Simulation summary

reaction IrCp(CO)2* → Ir(CO)2* + (Cp)* on Ir(211) precovered with 7.7 O per nm², simulation cell of 1.82 nm² in the surface plane by rev-vdW-DF2 (remark: this method missed its lab check on clean surfaces' barriers; the barrier may be too high, as the path starts above the reactants' lowest state; no saddle was found on the path; the clean surface's value is doubtful) => change in energy of the proposed path's highest point on going from the clean to the covered surface, both measured from the gas 3.15 eV